Computed values

Crystal	Case	Method	⟨r(Pb–O_carboxyl)⟩ [Å]	Average Pb–OH₂ bond length [Å]	Number of solute–H···OH₂ hydrogen bonds to the outer waters	Number of solute–outer water hydrogen bonds with the solute as acceptor
[Pb(C₂O₄)(H₂O)₃] in aqueous solution	square pyramidal, singlet, ligand bound by 2 carboxyl O; ligand, in any protonation state: oxalate	B3LYP-D4/C-PCM with 12 explicit outer waters	2.462	2.613	5	5